Simulation summary

According to EAM (force field), L12 Au₃Pt has a mixing energy relative to Pt and Au in the Fm3̄m structure of 24.44 meV atom⁻¹.